At the TM level, As1 Au1 Sr2 in Fm$\bar{3}$m shows a calculated band gap of 0.49 eV. According to PBEsol, Mg7S2Se3Te2 in R3m (+1% biaxial strain in the (0001) plane) has a strain normal to the (0001) plane of -0.806 %.